Calculations on the reaction [C6H5O]* + MoCl5 → Cl* + [C6H5O]MoCl4 at a full inhibitor layer of phenol (bound by phenol + OH* → C6H5O* + H2O; 4.1 per nm²), less one molecule per cell, on amorphous SiO2 with 4.1 OH per nm² (1.45 nm² cell, gas at 10 Pa) with transition-state theory on HSE06-D3(BJ)//r²SCAN+rVV10 (remark: not checked against measurements; an unconfirmed saddle; one patch of a glass that a learned potential made; the slab has a lower form; with estimated vibrations) yield a Arrhenius activation energy of the reaction from the adsorbed state (400 °C) of 1.65 eV, a log10 of the rate constant of the reaction from the adsorbed state in s⁻¹ (400 °C) of -1.0, a log10 of the reverse rate constant in s⁻¹ (400 °C) of 1.6 and a log10 of the reaction probability per collision (400 °C) of -12.6.
With transition-state theory on rev-vdW-DF2//r²SCAN+rVV10, we obtain for the reaction O-H* + MoO2Cl2 → O-MoO2Cl* + HCl at a full inhibitor layer of 3-hexyne (bound by hexyne + H* → C6H11*; 2.7 per nm²) on amorphous WO3 with 4.1 × 10¹⁴ OH/cm² (model of W native oxide) (1.46 nm² supercell, gas pressure 10 Pa) (remark: not checked against measurements; from a constrained structure, not a true saddle; one patch of a glass that a learned potential made; with estimated vibrations) a Arrhenius activation energy of the reaction from the adsorbed state (400 °C) of 1.64 eV, a log10 of the rate constant of the reaction from the adsorbed state in s⁻¹ (400 °C) of -0.5, a log10 of the reverse rate constant in s⁻¹ (400 °C) of 8.3 and a log10 of the reaction probability per collision (400 °C) of -14.7.
Calculations on the reaction Hf(NEtMe)4 → C12H31HfN4* + H* (by C-H scission; Hf(NEtMe)4 = tetrakis(ethylmethylamido)hafnium) at a full inhibitor layer of pyridine (bound by pyridine → pyridine*; 2.5 per nm²) on clean ruthenium (0001) surface (1.57 nm² supercell, gas pressure 10 Pa) with transition-state theory on r²SCAN+rVV10 (remark: not checked against measurements; the inhibitors move aside, over an unknown barrier; with estimated vibrations) yield a Arrhenius activation energy of the reaction from the adsorbed state (250 °C) of 0.89 eV and a log10 of the rate constant of the reaction from the adsorbed state in s⁻¹ (250 °C) of 1.2.
With transition-state theory on r²SCAN+rVV10, we obtain for the reaction MoO2Cl2 → MoO2Cl* + Cl* at a full inhibitor layer of (dimethylamino)trimethylsilane (bound by SiMe3(NMe2) → SiC3H9* + C2H6N*; 1.2 per nm²) on (110) face of tungsten with a half monolayer of atomic oxygen adsorbed in threefold hollow positions (2×1 periodicity) (1.70 nm² supercell, gas pressure 10 Pa) (remark: not checked against measurements; an unconfirmed saddle; with estimated vibrations) a Arrhenius activation energy of the reaction from the adsorbed state (400 °C) of 0.19 eV, a log10 of the prefactor of the reaction from the adsorbed state in s⁻¹ (400 °C) of 13.2, a log10 of the rate constant of the reaction from the adsorbed state in s⁻¹ (400 °C) of 11.8, a log10 of the reverse rate constant in s⁻¹ (400 °C) of 9.9 and a log10 of the forward rate per site in s⁻¹, ignoring the reverse reaction (400 °C) of 4.2.
Calculations on the reaction [C6H5N]H* + Mn(iPr-amd)2 → [C6H5N]Mn(iPr-amd)* + HiPr-amd (Mn(iPr-amd)2 = bis(N,N'-diisopropylacetamidinato)manganese) at a full inhibitor layer of aniline (bound by aniline → C6H6N* + ½ H2; 4.5 per nm²) on bare TiN(100) slab (1.78 nm² supercell, gas pressure 10 Pa) with transition-state theory on r²SCAN+rVV10 (remark: not checked against measurements; a structure isn't fully relaxed; from a constrained structure, not a true saddle; with estimated vibrations) yield a Arrhenius activation energy of the reaction from the adsorbed state (250 °C) of 4.99 eV, a log10 of the prefactor of the reaction from the adsorbed state in s⁻¹ (250 °C) of 12.1, a log10 of the rate constant of the reaction from the adsorbed state in s⁻¹ (250 °C) of -36.0 and a log10 of the reaction probability per collision (250 °C) of -50.9.
With transition-state theory on r²SCAN+rVV10, we obtain for the reaction Ru(tmm)(CO)3 → Ru(tmm)(CO)2* + CO (Ru(tmm)(CO)3 = tricarbonyl(trimethylenemethane)ruthenium) on H-terminated 4H-SiC(0001) (one H per surface Si atom) (0.98 nm² supercell, gas pressure 10 Pa) (remark: this method missed its lab check on sticking probabilities; on the hexagonally stacked one of this polytype's two terraces) a Arrhenius activation energy of the reaction from the adsorbed state (250 °C) of 1.93 eV, a log10 of the prefactor of the reaction from the adsorbed state in s⁻¹ (250 °C) of 14.1, a log10 of the rate constant of the reaction from the adsorbed state in s⁻¹ (250 °C) of -4.5, a log10 of the reverse rate constant in s⁻¹ (250 °C) of 6.2 and a log10 of the reaction probability per collision (250 °C) of -19.1.
With transition-state theory on r²SCAN+rVV10, we obtain for the reaction Ru(EtCp)2 → Ru(EtCp)* + EtCp* (Ru(EtCp)2 = bis(ethylcyclopentadienyl)ruthenium) on clean rhodium (111) surface (0.99 nm² supercell, gas pressure 10 Pa) (remark: this method missed its lab check on sticking probabilities; a higher saddle may lie on the way; crowded by its periodic images; r2SCAN+rVV10's magnetism here may be an artefact; the adsorbed molecule has a nearly broken bond) a Arrhenius activation energy of the reaction from the adsorbed state (250 °C) of 0.16 eV, a log10 of the prefactor of the reaction from the adsorbed state in s⁻¹ (250 °C) of 13.2 and a log10 of the rate constant of the reaction from the adsorbed state in s⁻¹ (250 °C) of 11.7.
With transition-state theory on r²SCAN+rVV10, we obtain for the reaction MoF6 → MoF4* + F* + F* at a full inhibitor layer of pyridine (bound by pyridine → C5H4N* + ½ H2; 4.6 per nm²) on clean molybdenum (110) surface (1.54 nm² supercell, gas pressure 10 Pa) (remark: not checked against measurements; each molecule is taken to wait as the bound ion; from a constrained structure, not a true saddle; the adsorbed precursor is ionized, so this holds only at about one per cell; the inhibitors move aside, over an unknown barrier; the top may be a constrained point on the way into the layer; with estimated vibrations) a Arrhenius activation energy of the reaction from the adsorbed state (400 °C) of 0.88 eV, a log10 of the prefactor of the reaction from the adsorbed state in s⁻¹ (400 °C) of 12.2, a log10 of the rate constant of the reaction from the adsorbed state in s⁻¹ (400 °C) of 5.6 and a log10 of the forward rate per site in s⁻¹, ignoring the reverse reaction (400 °C) of 4.1.